Computed values

[a mean-field microkinetic model on r2SCAN+rVV10//rev-vdW-DF2 (worse than guessing on published processes)] thermal RhSi ALD (first pulse: [RhCl(CO)2]2, second pulse: SiH4, substrate: Si-terminated RhSi(011), prototype: MnP, axes: b < a < c), doses: 10 Pa for 2 s then 100 Pa for 10 s, with 5 s purges (remark: this model missed its lab check; growth from the precursor alone may be false; the model has no sink for the precursor's carbon, so any that stays limits growth; some by-products' volatility is assumed; saturation is unsure, as dense layers rebuild the surface; self-limited growth, with solid SiC favoured): net per-cycle Rh growth at 200 °C = 0.96 atoms/nm², net per-cycle Si growth at 200 °C = 1.3 atoms/nm²